First-principles data

At the PBEsol+DMFT level, Au substituting for Fe in Fe2Al3Si in Fd-3m (1 in 8) shows a largest local d moment surviving at long times in the paramagnet of 0.331 Bohr magnetons and a largest instantaneous d-shell moment m_inst of 1.676 Bohr magnetons. At the PBEsol+DMFT level, triclinic V2Nb2ZrHf3N8 in #1 shows a largest local d moment surviving at long times in the paramagnet of 0.466 Bohr magnetons, a largest instantaneous d-shell moment m_inst of 1.777 Bohr magnetons and an effective mass enhancement of 1.462. At the PBEsol+DMFT level, monoclinic V2TaN in #12 shows a largest local d moment surviving at long times in the paramagnet of 0.168 Bohr magnetons, a largest instantaneous d-shell moment m_inst of 1.807 Bohr magnetons and an effective mass enhancement of 1.247. At the PBEsol+DMFT level, rhombohedral HgMnSe2 in #166 shows a largest local d moment surviving at long times in the paramagnet of 3.103 Bohr magnetons and a largest instantaneous d-shell moment m_inst of 3.348 Bohr magnetons. At the PBEsol+DMFT level, a neutral Cl interstitial in AgTl2CrCl6 in C2/m (30-atom cell) shows a largest local d moment surviving at long times in the paramagnet of 3.032 Bohr magnetons and a largest instantaneous d-shell moment m_inst of 3.219 Bohr magnetons. According to PBEsol+DMFT, a film with its surfaces parallel to the (101) planes of AgTiZr (ca. 10 Å thick) has a largest local d moment surviving at long times in the paramagnet of 0.555 Bohr magnetons, a largest instantaneous d-shell moment m_inst of 1.760 Bohr magnetons and an effective mass enhancement of 1.173. According to PBEsol+DMFT, the (001) surface of FeCoNi3 in Cmcm (3.5 Å film) has a largest local d moment surviving at long times in the paramagnet of 2.797 Bohr magnetons and a largest instantaneous d-shell moment m_inst of 2.916 Bohr magnetons. At the PBEsol+DMFT level, monoclinic BiNi2SbAs2 in #4 shows a largest local d moment surviving at long times in the paramagnet of 0.040 Bohr magnetons, a largest instantaneous d-shell moment m_inst of 1.011 Bohr magnetons and an effective mass enhancement of 1.098. According to PBEsol+DMFT, CoNiAuCuN in Pmmm has a largest local d moment surviving at long times in the paramagnet of 1.199 Bohr magnetons, a largest instantaneous d-shell moment m_inst of 1.658 Bohr magnetons and an effective mass enhancement of 4.038. According to PBEsol+DMFT, gallium at the chromium position in cubic Cu3CrSe4 in #215 (1/4 substitution) has a largest local d moment surviving at long times in the paramagnet of 1.307 Bohr magnetons and a largest instantaneous d-shell moment m_inst of 2.330 Bohr magnetons. According to PBEsol+DMFT, BaSr3TiCoO8 in Amm2 has a largest local d moment surviving at long times in the paramagnet of 0.995 Bohr magnetons and a largest instantaneous d-shell moment m_inst of 1.540 Bohr magnetons. According to PBEsol+DMFT, niobium at the scandium position in tetragonal Ga4Mn2Sc in #139 (1/4 substitution) has a largest local d moment surviving at long times in the paramagnet of 2.045 Bohr magnetons and a largest instantaneous d-shell moment m_inst of 2.712 Bohr magnetons. At the PBEsol+DMFT level, nickel at the aluminum position in cubic AlCo2Ta in #225 (1/8 substitution) shows a largest local d moment surviving at long times in the paramagnet of 0.499 Bohr magnetons and a largest instantaneous d-shell moment m_inst of 1.458 Bohr magnetons. According to PBEsol+DMFT, scandium at the barium position in 2H-barium nickel trioxide in #194 (1/6 substitution) has a largest local d moment surviving at long times in the paramagnet of 0.967 Bohr magnetons and a largest instantaneous d-shell moment m_inst of 1.334 Bohr magnetons. At the PBEsol+DMFT level, H substituting for O (2-fold site) in Sr3V2O8 in R-3m (1 in 16) shows a largest local d moment surviving at long times in the paramagnet of 0.967 Bohr magnetons and a largest instantaneous d-shell moment m_inst of 1.639 Bohr magnetons. According to PBEsol+DMFT, tetragonal IrFe7 in #139 has a largest local d moment surviving at long times in the paramagnet of 2.212 Bohr magnetons and a largest instantaneous d-shell moment m_inst of 2.574 Bohr magnetons. At the PBEsol+DMFT level, cubic Al4CuZnO8 in #216 shows a largest local d moment surviving at long times in the paramagnet of 0.947 Bohr magnetons and a largest instantaneous d-shell moment m_inst of 0.975 Bohr magnetons. At the PBEsol+DMFT level, monoclinic cobalt diselenide in #12 shows a largest local d moment surviving at long times in the paramagnet of 0.237 Bohr magnetons, a largest instantaneous d-shell moment m_inst of 1.396 Bohr magnetons and an effective mass enhancement of 1.351. At the PBEsol+DMFT level, monoclinic TiCa2SiSe2O12 in #5 shows a largest local d moment surviving at long times in the paramagnet of 0.000 Bohr magnetons and a largest instantaneous d-shell moment m_inst of 1.151 Bohr magnetons. According to PBEsol+DMFT, trigonal VMoTe4 in #164 has a largest local d moment surviving at long times in the paramagnet of 0.776 Bohr magnetons and a largest instantaneous d-shell moment m_inst of 2.006 Bohr magnetons. At the PBEsol+DMFT level, LiGaMn2O6 in R3 shows a largest local d moment surviving at long times in the paramagnet of 2.951 Bohr magnetons and a largest instantaneous d-shell moment m_inst of 3.154 Bohr magnetons. At the PBEsol+DMFT level, rhenium at the manganese position in Cu3Au-type Mn3Ge (1/24 substitution) shows a largest local d moment surviving at long times in the paramagnet of 3.058 Bohr magnetons and a largest instantaneous d-shell moment m_inst of 3.341 Bohr magnetons. According to PBEsol+DMFT, an ultrathin sheet of hexagonal Ga2Fe2S5 in #194 (1-layer slab) (remark: not the ground state) has a largest local d moment surviving at long times in the paramagnet of 3.289 Bohr magnetons and a largest instantaneous d-shell moment m_inst of 3.372 Bohr magnetons. According to PBEsol+DMFT, CrWMn2Rh12 in I4/mmm has a largest local d moment surviving at long times in the paramagnet of 3.677 Bohr magnetons and a largest instantaneous d-shell moment m_inst of 3.837 Bohr magnetons. At the PBEsol+DMFT level, palladium at the nickel position in antiperovskite NiFe3N (1/8 substitution) shows a largest local d moment surviving at long times in the paramagnet of 1.567 Bohr magnetons and a largest instantaneous d-shell moment m_inst of 2.263 Bohr magnetons. At the PBEsol+DMFT level, aluminum at the molybdenum position in hexagonal VMoS2Se2 in #187 (1/4 substitution) shows a largest local d moment surviving at long times in the paramagnet of 0.621 Bohr magnetons and a largest instantaneous d-shell moment m_inst of 1.860 Bohr magnetons. At the PBEsol+DMFT level, tetragonal Co2RuMgC in #123 shows a largest local d moment surviving at long times in the paramagnet of 0.552 Bohr magnetons, a largest instantaneous d-shell moment m_inst of 1.489 Bohr magnetons and an effective mass enhancement of 1.973. According to PBEsol+DMFT, the (100) surface of Fe2Co2Ni in I4mm (4.9 Å film) has a largest local d moment surviving at long times in the paramagnet of 2.514 Bohr magnetons and a largest instantaneous d-shell moment m_inst of 2.755 Bohr magnetons. At the PBEsol+DMFT level, the (110) surface of CoPt in P4/nmm (7.6 Å film) shows a largest local d moment surviving at long times in the paramagnet of 1.675 Bohr magnetons, a largest instantaneous d-shell moment m_inst of 1.936 Bohr magnetons and an effective mass enhancement of 4.246. According to PBEsol+DMFT, a neutral palladium-site vacancy (11-fold site) in tetragonal Pd5CoAs in #123 (supercell of 28 atoms) has a largest local d moment surviving at long times in the paramagnet of 1.905 Bohr magnetons and a largest instantaneous d-shell moment m_inst of 2.006 Bohr magnetons. At the PBEsol+DMFT level, the (110) face of tetragonal GaFe5V4 in #123 (thickness t = 4.0 Å) shows a largest local d moment surviving at long times in the paramagnet of 0.579 Bohr magnetons, a largest instantaneous d-shell moment m_inst of 1.914 Bohr magnetons and an effective mass enhancement of 1.521. At the PBEsol+DMFT level, monoclinic FeAl9Ag2Ti4 in #8 (close dopant pair) shows a largest local d moment surviving at long times in the paramagnet of 2.049 Bohr magnetons and a largest instantaneous d-shell moment m_inst of 2.432 Bohr magnetons.